Calculated properties

An I atom (bonded to 3 Mo of the surface) of reacted TiI4 (split into I3Ti (on Mo) and I (on Mo)) on bare Mo(110) (coverage 0.89 per nm²) was studied in r²SCAN+rVV10 (remark: other products may be lower), where its minimum adsorbate–substrate bond length d(I–Mo) equals 2.84 Å, its longest I–Mo bond length to the surface equals 2.88 Å and its Δz above the uppermost heavy atom of the adsorbate-free surface equals 2.3 Å.